DFT-r2SCAN gives the 193Ir Mössbauer spectrum of La6Ir3Sn (P21/m) an average isomer shift relative to Ir metal of 3.43 mm/s. DFT-r2SCAN gives the 193Ir Mössbauer spectrum of VIr5Ga4 (P4/mmm) an average isomer shift relative to Ir metal of -0.53 mm/s.